Simulation summary

[r2SCAN+rVV10] ZrTe2 [P6_3mc, No. 186]: real part of the dielectric constant at a wavelength of 633 nm = -0.51, imaginary relative permittivity (2nk) at 633 nm = 7.6
[r2SCAN] Y4Pd12Ga [Im-3m, No. 229]: CIE 1976 lightness = 80, a* (CIELAB colour) = -2, CIELAB yellow-blue coordinate b* = 2, C* = 3
[r2SCAN] BaP2O6 [P21/c]: average Ba Bader charge = 1.73 e, average P Bader charge = 3.86 e, average O Bader charge = -1.58 e
[r2SCAN] Gd2Mg3Ni2 [Cmmm, No. 65]: single-crystal elastic constant C44 = 29.0 GPa, single-crystal elastic constant C55 = 36.9 GPa, single-crystal elastic constant C66 = 42.2 GPa
[r2SCAN] hexagonal ErSi2 (remark: elastically unstable): single-crystal elastic constant C11 = 109 GPa, single-crystal elastic constant C12 = 137 GPa, single-crystal elastic constant C13 = 57.2 GPa, single-crystal elastic constant C33 = 142 GPa, single-crystal elastic constant C44 = 53.3 GPa
[r2SCAN] Nb4Mo3Ru [Pmmm]: bulk modulus B = 231 GPa
[r2SCAN] eta-Ti4Ni2N: unscreened Drude plasma energy = 1.78 eV, energy of the lowest plasmon mode = 14.88 eV, solar energy absorption of an opaque layer = 46 %, T_vis of a 10 nm film = 23 %, mean ε2 over 800–2500 nm (interband only, no Drude term) = 39
[r2SCAN] TaFe2B [Cmcm, No. 63]: first-neighbor distance r(Fe–B) = 2.12 Å, first-neighbor distance r(Ta–B) = 2.44 Å
[r2SCAN] Ta2V11 [R-3m]: free-carrier plasma frequency = 2.61 eV, r.m.s. Fermi speed = 2.15 ×10⁵ m/s, bulk resistivity × electron mean free path = 17.7 ×10⁻¹⁶ Ω m², minimum plasma energy ħω_p = 2.27 eV, ħω_p (max) = 2.76 eV, product of resistivity and electron mean free path along the most favourable axis = 16.1 ×10⁻¹⁶ Ω m²
[r2SCAN] HfTiIrPd [F-43m, No. 216]: λ at the reflectance dip = 460 nm, reflectivity at the bottom of the spectral dip = 26 %
[r2SCAN+rVV10] Y5GaS9 [P-1]: single-crystal elastic constant C24 = -5.3 GPa, single-crystal elastic constant C25 = 1.5 GPa, single-crystal elastic constant C26 = 1.1 GPa, single-crystal elastic constant C34 = 6.8 GPa, single-crystal elastic constant C35 = 2.6 GPa, single-crystal elastic constant C36 = -1.0 GPa
[HSE06] SnV3O9 [Cc, No. 9]: theoretical band gap Eg = 1.79 eV